Computed values

Task: estimate the CCSD(T)//ωB97X-D3(BJ) result for the gas-phase reaction CH3CH2OH + cyclo[OSiH2OSiH2OSiH2] → CH3CH2OSiH2OSiH2OSiH2OH (second reactant: a molecular model of a siloxane ring of three Si; surface modeled: silica) (remark: not checked against measurements).
Answer: ΔH‡ (298 K, singlet path, vs. separated reactants) 87.5 kJ/mol

Q: What does ωB97M(2)//PBE0-D3(BJ) give for the gas-phase reaction Si(NCO)4 + NH3 → Si(NCO)3(NH2) + HNCO (remark: not checked against measurements; the barrier from the reactants' complex may be much higher)?
A: The Δ‡H (one step, 298 K, from separated reactants) is 95.2 kJ/mol.

Q: What does PBE0-D3(BJ)//ωB97X-D3(BJ) give for the gas-phase proton-transfer reaction Al(CH3)2Cl + HI → Al(CH3)2I + HCl (remark: the same calculation in ωB97M-V missed its lab check on activation energies; the saddle lies below the separated products)?
A: The ΔH‡ (298 K, singlet path, vs. separated reactants) is -20.0 kJ/mol.

Q: What does CCSD(T)//PBE0-D3(BJ) give for the gas-phase reaction YCp3 + H2O → YCp2(OH) + CpH (remark: not checked against measurements; the saddle lies below the separated products; the barrier from the reactants' complex may be much higher)?
A: The Δ‡H (one step, 298 K, from separated reactants) is 18.1 kJ/mol.

Task: estimate the PW6B95-D3(BJ)//ωB97X-D3(BJ) result for the gas-phase addition WOCl4 + SiH2Cl2 → W(SiH2ClO)Cl5 (remark: not checked against measurements).
Answer: ΔH‡ (298 K, singlet path, vs. separated reactants) 74.5 kJ/mol

Q: What does PBE0-D3(BJ) give for the gas-phase reaction V(NiPr2)4 → VH(NiPr2)3 + iPrN=CMe2 (remark: not checked against measurements)?
A: The enthalpy of activation at 298 K (one step) is 202.0 kJ/mol and the ΔS‡ (298 K, 1 bar), one step is -8 J/(mol K).

Task: estimate the PBE0-D3(BJ) result for the gas-phase reaction Ir(MeCp)(cod) → IrH(cod) + cyclo[C(CH2)CHCHCHCH] (cod: 1,5-cyclooctadiene) (remark: the same calculation in ωB97M-V missed its lab check on main-group barriers; the saddle lies below the separated products).
Answer: activation enthalpy at 298 K (one step) 308.5 kJ/mol and entropy of activation at 298 K and 1 bar for a single step -8 J/(mol K)

Task: estimate the ωB97M-V//PBE0-D3(BJ) result for the gas-phase reaction SnH3(iPr) → SnH2 + C3H8 (remark: not checked against measurements).
Answer: enthalpy of activation at 298 K (one step) 225.5 kJ/mol, single-step Gibbs free energy barrier at 298 K and 1 bar 225 kJ/mol, single-step Gibbs free energy barrier at 500 K and 1 bar 224 kJ/mol and single-step Gibbs free energy barrier at 700 K and 1 bar 223 kJ/mol

Q: What does CCSD(T)//ωB97X-D3(BJ) give for gas-phase ligand exchange between WO2Cl2 and Si2H6 to form WH(O)2Cl and SiH3SiH2Cl (remark: not checked against measurements; its basis overbinds saddles with such heavy atoms, so the barrier is probably too low)?
A: The ΔH‡ (298 K, singlet path, vs. separated reactants) is 99.9 kJ/mol.

Q: What does ωB97M-V//PBE0-D3(BJ) give for the gas-phase reaction BiPh3 + NH3 → BiPh2(NH2) + C6H6 (remark: not checked against measurements; the barrier from the reactants' complex may be much higher)?
A: The Δ‡H (one step, 298 K, from separated reactants) is 164.2 kJ/mol, the G_TS − ΣG(separated reactants) at 298 K and 1 bar, one step is 206 kJ/mol, the G_TS − ΣG(separated reactants) at 500 K and 1 bar, one step is 235 kJ/mol and the G_TS − ΣG(separated reactants) at 700 K and 1 bar, one step is 265 kJ/mol.

Task: estimate the CCSD(T)//ωB97X-D3(BJ) result for gas-phase ligand exchange between SiCl4 and BH3 to form SiHCl3 and BH2Cl (remark: not checked against measurements).
Answer: ΔH‡ (298 K, singlet path, vs. separated reactants) 66.8 kJ/mol

Task: estimate the ωB97M-V//PBE0-D3(BJ) result for the gas-phase reaction TaCl4(OMe) → TaHCl4 + HCHO (remark: not checked against measurements; the saddle lies below the separated products).
Answer: enthalpy of activation at 298 K (one step) 212.8 kJ/mol, single-step Gibbs free energy barrier at 298 K and 1 bar 215 kJ/mol, single-step Gibbs free energy barrier at 500 K and 1 bar 214 kJ/mol and single-step Gibbs free energy barrier at 700 K and 1 bar 214 kJ/mol

Q: What does PBE0-D3(BJ)//ωB97X-D3(BJ) give for the gas-phase addition of HCl to RuOF4 to form Ru(OH)ClF4 (remark: not checked against measurements; spin-contaminated)?
A: The activation enthalpy ΔH‡ at 298 K for the triplet pathway from isolated reactants is 95.4 kJ/mol.

Task: estimate the PW6B95-D3(BJ)//ωB97X-D3(BJ) result for the gas-phase reaction SiCl(CH3)3 + SiH(OSiH3)3 → SiH(CH3)3 + SiCl(OSiH3)3 (second reactant: a molecular model of a hydride; surface modeled: silica) (remark: not checked against measurements).
Answer: ΔH‡ (298 K, singlet path, vs. separated reactants) 155.5 kJ/mol

Q: What does ωB97M(2)//PBE0-D3(BJ) give for the gas-phase reaction Al(vinyl)Cl2 → AlHCl2 + C2H2 (remark: not checked against measurements)?
A: The enthalpy of activation at 298 K (one step) is 212.4 kJ/mol.

Task: estimate the CCSD(T)//PBE0-D3(BJ) result for the gas-phase reaction InMe2(NEt2) → InHMe2 + EtN=CHMe (remark: not checked against measurements).
Answer: enthalpy of activation at 298 K (one step) 124.1 kJ/mol

Q: What does r2SCAN-D4//ωB97X-D3(BJ) give for the gas-phase protolysis MoO2Br2 + CH3CH(CH3)OH → MoO2(CH3CH(CH3)O)Br + HBr (remark: the same calculation in ωB97M-V missed its lab check on activation energies)?
A: The ΔH‡ (298 K, singlet path, vs. separated reactants) is 11.1 kJ/mol.

Q: What does ωB97M(2)//PBE0-D3(BJ) give for the gas-phase reaction TeH(NCO) → Te + HNCO (remark: not checked against measurements; the products need a change of spin)?
A: The enthalpy of activation at 298 K (one step) is 169.5 kJ/mol.

Q: What does RPBE//PBE0-D3(BJ) give for the gas-phase reaction Zr(N(CH3)2)4 → ZrH(N(CH3)2)3 + CH3NCH2 (remark: the same calculation in ωB97M-V missed its lab check on main-group barriers)?
A: The activation enthalpy at 298 K (one step) is 177.8 kJ/mol.

Task: estimate the ωB97M-V//PBE0-D3(BJ) result for the gas-phase reaction SiHMe(OEt)2 → SiH2Me(OEt) + MeCHO (remark: not checked against measurements).
Answer: enthalpy of activation at 298 K (one step) 276.6 kJ/mol, single-step Gibbs free energy barrier at 298 K and 1 bar 280 kJ/mol, single-step Gibbs free energy barrier at 500 K and 1 bar 282 kJ/mol and single-step Gibbs free energy barrier at 700 K and 1 bar 283 kJ/mol

Q: What does CCSD(T)//PBE0-D3(BJ) give for the gas-phase reaction AsH2(NiPr2) → AsH3 + iPrN=CMe2 (remark: not checked against measurements)?
A: The enthalpy of activation at 298 K (one step) is 236.6 kJ/mol.

Q: What does ωB97M(2)//PBE0-D3(BJ) give for the gas-phase reaction SiH3(NEt2) + NH3 → SiH3(NH2) + HNEt2 (remark: not checked against measurements; the barrier from the reactants' complex may be much higher)?
A: The Δ‡H (one step, 298 K, from separated reactants) is 108.6 kJ/mol.

Q: What does r2SCAN-D4//PBE0-D3(BJ) give for the gas-phase reaction GaH2(OEt) → GaH3 + MeCHO (remark: not checked against measurements; the saddle lies below the separated products)?
A: The enthalpy of activation at 298 K (one step) is 107.3 kJ/mol.

Q: What does ωB97M-V//PBE0-D3(BJ) give for the gas-phase reaction AlHCl2 → AlCl + HCl (remark: this method missed its lab check on main-group barriers)?
A: The activation enthalpy at 298 K (one step) is 289.1 kJ/mol.